DFT results

Formula & Theory & Work of separation [J/m²] & Shortest distance across [Å] & Interface dipole [eV] \\
\hline
R-3 CaPtF$_{6}$(11-20)/Pm-3m BaSnO$_{3}$(100) interface & r2SCAN+rVV10 & 0.708 & 2.06 & 1.44 \\